Interstitial carbon paired with sulfur at a substitutional site (Cᵢ–S_C) in cubic diamond (carbon) (charge +1, spin 1/2, about C1 symmetry, nucleus: C with 4 C at 1.51 to 1.56 Å, 2.26 Å from the atom with the most spin) was studied in HSE06, where its smallest-magnitude principal component of the carbon-13 HFC tensor equals 34.6 MHz, its ¹³C hyperfine principal value A_2 (intermediate in magnitude) equals 35.3 MHz, its largest-magnitude principal value of the ¹³C hyperfine tensor equals 46.0 MHz and its core-polarization contribution to the ¹³C isotropic hyperfine coupling constant equals -2.69 MHz.
Within PBEsol on rescaled r2SCAN geometries, O bound to the Nb vacancy in NbN (niobium(III) nitride) in P6̄m2 (remark: not checked against measurements) is found to have a log₁₀(N_vac/N_host) for a trapped O fraction of 0.5 at T = 100 °C of -15.5, a log₁₀(N_vac/N_host) for a trapped O fraction of 0.5 at T = 400 °C of -9.0 and a log₁₀(N_vac/N_host) for a trapped O fraction of 0.5 at T = 800 °C of -6.0.
Within r2SCAN molecular dynamics, the recoil ejection of MoF from the surface of initially bare Mo(100), then modified (added F: 7.6 per nm²) (kick along the outward normal to the group MoF as a whole with ligands that it shared with its neighbours, which has 9 Mo-Mo, 1 Mo-F and 1 F-Mo bonds to the surface and whose Mo lies 1.52 Å below the highest atom, 0.79 nm² cell at 0 K, one trajectory after a recoil of 8.575 eV) is found to have a MoF kinetic energy perpendicular to the surface at 165.95 fs of 1.13 eV, a MoF kinetic energy perpendicular to the surface at 201.91 fs of 0.88 eV and a MoF kinetic energy perpendicular to the surface at 244.41 fs of 0.75 eV.
Within ωB97X-D3(BJ), the activated complex of the bimolecular gas-phase abstraction in which IrH(CO)₄ and NH₂ react to form Ir(CO)₄ and NH₃ (doublet-state reaction) is found to have a breaking Ir–H bond length of 1.66 angstrom, a MBO of the breaking Ir–H bond of 0.60, a N···H separation in the nascent bond of 1.74 angstrom and a Mayer bond order of the developing nitrogen–hydrogen bond of 0.13.
B on Si's site next to B on Si's site in 3C-SiC in F-43m (3C polytype, charge -1, spin 1/2, about Cs symmetry) was studied in r2SCAN on HSE06 geometries, where its total net spin on boron atoms equals 0.04 electrons, its total net spin on carbon atoms equals 0.90 electrons and its total net spin on silicon atoms equals 0.06 electrons.
Within HSE06, magnesium at the aluminum position paired with fluorine at the oxygen position (Mg_Al–F_O) in theta-aluminum(III) oxide (charge -1, spin 1/2, on the O site with 3 Al at a mean 1.83 Å and the Al site with 6 O at a mean 1.93 Å, about C1 symmetry, nucleus: O with 3 Al at 1.77 to 1.80 Å, 1.77 Å from the atom with the most spin) (remark: this charge is never the stable one) is found to have an isotropic ¹⁷O hyperfine constant A_iso of -162 MHz, an anisotropic ¹⁷O hyperfine coupling constant b (A∥ = a + 2b) of -11.9 MHz, a quadrupolar coupling constant χ of oxygen-17 of 2.93 MHz, an EFG asymmetry parameter η of 0.33, a local spin population from Voronoi analysis of 0.090 electrons and a local s-channel spin population (PAW-sphere projection) of 0.017 electrons.
Within r2SCAN+rVV10, polar Pca21 HfO₂ containing 6.25 La atoms per 100 cation sites and 1.56 compensating vacancies per 100 O sites (dopants successively filling adjacent cation sheets normal to [001]) (supercell of Hf₃₀La₂O₆₃, σ_ij = 0 for all components) (remark: not checked against measurements) is found to have an average high-frequency dielectric constant ε_∞ of 4.73.
the gas-phase protolysis ReCl5 + HI → ReCl4I + HCl was studied in ωB97X-D3(BJ) (ωB97X-V for some structures), where its standard entropy of activation at 298 K (p° = 1 bar) on the triplet surface with respect to infinitely separated reactants equals -139.8 J/(mol K) and its ZPE term in the triplet-channel enthalpy barrier referenced to infinitely separated reactants equals -3.0 kJ mol⁻¹.
the homogeneous gas-phase ligand exchange Hf(N(CH₃)₂)4 + BCl₃ → Hf(N(CH₃)₂)3Cl + BCl₂N(CH₃)₂ was studied in PBE0-D3(BJ)//ωB97X-D3(BJ) (remark: not checked against measurements), where its relative enthalpy ΔH of the singlet TS in step 2 of 2 at 298 K (separated reactants as zero) equals -149.9 kJ mol⁻¹.
Within ωB97M-V/C-PCM//B3LYP-D4, aqueous Al-O scission with HF as the etching species (Al(OH)F(H₂O)-OAl(OH)₂(H₂O) cluster for Al₂O₃) (microsolvated by 3 extra waters, 1 mol/L etchant, metal binds the entering ligand first) (remark: this method missed its lab check; the metal has fewer neighbors than in many solids, so may react far more easily than its film; the metal may hold too few waters; ωB97M-V's barriers on metals are below measured ones; forms with a further bridge, which can be much lower, were left out) is found to have a largest free energy barrier at 25 °C measured from the reactants or any preceding minimum of 55.0 kJ mol⁻¹ and a log10 of the Eyring rate constant per bond (s⁻¹) at 25 °C and 1 M etchant of 3.2.
Cu_i point defect near the interface of a-Al₂O₃ on a-InGa₃Zn₂O₈ (depth of 1.0 Å in amorphous InGa₃Zn₂O₈ from interface 2, 4 O neighbor(s) in charge state +3, 2 O neighbor(s) in charge state +1) was studied in TASK (remark: one site in one model; shallow levels aren't counted; includes a wider rearrangement of the stack; the defect moves or rebonds away from this site), where its stable charge state at the VBM of amorphous InGa₃Zn₂O₈ equals 3 e and its q at E_F = E_CBM of amorphous InGa₃Zn₂O₈ equals 1 e.
Within HSE06, V_O near the a-Al₂O₃/a-SiO₂ interface (3.2 Å from interface 2 in a-Al₂O₃, coordinated by 3 Al) (remark: one site in one model; one charge is only metastable; the glass itself may hold the carrier; this method missed its lab check) is found to have a Fermi level above the amorphous Al₂O₃ VBM at which charge states 0 and -1 have equal formation energy of 5.74 eV, a thermodynamic transition level (0/-1), energy below the conduction band minimum of amorphous Al₂O₃ of -0.30 eV, a Fermi level above the amorphous SiO₂ VBM at which charge states 0 and -1 have equal formation energy of 6.22 eV and a thermodynamic transition level (0/-1), energy below the conduction band minimum of amorphous SiO₂ of 1.25 eV.